Calculated properties

structurally rearranged NH2- and NH-functionalized amorphous Si3N4 that has adsorbed 6.9 HF molecules per square nanometer, cell area 1.16 nm²
functional: r²SCAN+rVV10
remark: a rebuilt layer, which a real surface needn't reach; one patch of a glass that a learned potential made
VBM of the upper half of the slab vs. vacuum: -6.04 eV
local LUMO energy in the slab's upper half (vacuum level as zero): -1.28 eV

restructured a-SiO2 terminated by free OH after adsorption of 4.1 HCl molecules per nm², cell area 1.45 nm²
functional: r²SCAN+rVV10
remark: a rebuilt layer, which a real surface needn't reach; one patch of a glass that a learned potential made
VBM of the upper half of the slab vs. vacuum: -8.30 eV
local LUMO energy in the slab's upper half (vacuum level as zero): -2.09 eV

AlN(10-10), starting from the clean surface, with 4.3 N per nm² each exchanged for 3 Cl, cell area 0.93 nm²
functional: HSE06//r²SCAN+rVV10
remark: a rebuilt layer, which a real surface needn't reach
VBM of the upper half of the slab vs. vacuum: -7.95 eV
local LUMO energy in the slab's upper half (vacuum level as zero): -3.10 eV

rearranged bare monoclinic HfO2(001) after replacement of 5.7 O/nm² with 2 Cl each, cell area 1.05 nm²
functional: HSE06//r²SCAN+rVV10
remark: a rebuilt layer, which a real surface needn't reach
VBM of the upper half of the slab vs. vacuum: -9.02 eV
local LUMO energy in the slab's upper half (vacuum level as zero): -3.39 eV

rearranged model of OH-containing a-Al2O3 with HCl adsorbed at an areal density of 5.4 nm⁻², cell area 1.11 nm²
functional: HSE06//r²SCAN+rVV10
remark: a rebuilt layer, which a real surface needn't reach; one patch of a glass that a learned potential made
VBM of the upper half of the slab vs. vacuum: -8.54 eV
local LUMO energy in the slab's upper half (vacuum level as zero): -2.34 eV